DFT results

## orthorhombic TlAgTe (space group Pnma), iodine substitutional on tellurium, 1-in-8 replacement
DFT (PBEsol) results
theoretical largest spacing between adjacent energy levels near the Fermi level: 0.473 eV
theoretical ε(lowest unoccupied) − ε(highest occupied): 0.000 eV

## orthorhombic Ni2Co3Ru (space group Pmmm), (110) slab, t_film = 6.1 Å
DFT (PBEsol) results
mean nearest-neighbour distance: 2.426 Å
slab thickness d between the centres of the outermost atoms: 4.056 Å
smallest interatomic separation: 2.388 Å

## PtO (space group P42/mmc), (101) surface, 8.0 Å film
DFT (PBEsol) results
mean nearest-neighbour distance: 1.999 Å
slab thickness d between the centres of the outermost atoms: 6.561 Å
smallest interatomic separation: 1.958 Å

## monoclinic HgCd2S2Se (space group Cm)
Stillinger-Weber (force field) results
remark: without LO-TO splitting
maximum zone-center phonon frequency (no LO-TO splitting): 365 cm⁻¹

## hexagonal Mo3WTe8 (space group P-6m2), antimony substitutional on tellurium (site 2 of 4), doped with 4.17% antimony
rev-vdW-DF2 results
cell parameter a: 3.540 Å
unit cell dimension c: 27.83 Å
avg. dopant–NN distance (3 neighbors): 2.744 Å
relative change in mean atomic volume: -0.870 %

## rhombohedral Zn4CdMgO6 (space group R3)
PBE+D3(BJ) results
remark: doubtful: it includes the strain energy of another functional's geometry
formation energy: -1.54 eV per atom

## monoclinic Al5Mo (space group C2/c)
r2SCAN+SOC results
average DOS within approximately ±0.4 eV of the Fermi level: 0.234 states/eV per atom

## monoclinic NbTa2Ge3Si3 (space group C2)
DFT (PBE) results
remark: doubtful: it includes the strain energy of another functional's geometry
formation energy: -0.34 eV per atom

## SnGeS4, sheet
DFT (PBE) results
cell parameter a: 5.166 Å
vertical height h between the lowest and highest atoms: 2.953 Å

## tetragonal MoWTa (space group I4mm)
r2SCAN+rVV10 results
average DOS within approximately ±0.2 eV of the Fermi level: 0.376 states/eV per atom
average Fermi velocity: 8.118 10⁵ m/s

## Nb2Se3SBr4 (space group Cm)
PBE+D3(BJ) results
K_0: 27 GPa

## orthorhombic TiZrN2I2 (space group Pmm2), sheet, 1 layer thick
PBE+D3(BJ) results
formation energy: -1.41 eV per atom

## FeOCl-type HfNCl, neutral vacancy on the nitrogen sublattice, relative to the pure elements, supercell of 24 atoms
PBE+D3(BJ) results
ΔE_f: 4.46 eV

## trigonal NiCoRu (space group P3m1)
DFT (PBE) results
average DOS within approximately ±0.4 eV of the Fermi level: 1.504 states/eV per atom
spin polarization around the Fermi energy: -19.19 %
largest on-site spin moment: 1.510 μ_B

## MoSe2, V substituting for Mo in a sheet, 25% V
PBEsol+U results
EA: 5.31 eV

## WMoO6 (space group Pmn21), sheet, 2 layers
HSE06@PBE results
EA: 7.15 eV

## HfIrSi2 (space group Pmn21)
PET-OMat-S (machine-learned potential) results
K_0: 175 GPa

## trigonal NbTaC (space group P3m1), vanadium substitutional on niobium, doped with 11.1% vanadium
LAK results
average DOS within approximately ±0.4 eV of the Fermi level: 0.280 states/eV per atom

## HfTiSn2S8 (space group C2/m)
r2SCAN meta-GGA results
formation energy: -1.02 eV per atom

## MgGeP2 (space group I-42d), (110) surface, 8.2 Å film
r2SCAN meta-GGA results
EA: 4.34 eV

## rhombohedral AlGaPSb (space group R3m), (11-20) slab, t_film = 4.1 Å
HSE06@PBE results
theoretical E_g (direct): 2.316 eV

## trigonal TiS2 (space group P-3m1), sheet, 3-layer-thick film
PBE+D3(BJ) results
energy of cleavage: 0.57 J/m^2

## tetragonal Y2O3 (space group P-421c)
optB88-vdW results
remark: doubtful: it includes the strain energy of another functional's geometry
formation energy: -3.69 eV per atom
measured: Y2O3 (Ia-3): formation enthalpy = -1906.7 kJ/mol

## willemite-II Si3N4 (space group I-43d), neutral Si-on-N antisite, 28-atom cell
rSCAN results
net μ_spin per cell: 1 μ_B
largest on-site spin moment: 0.253 μ_B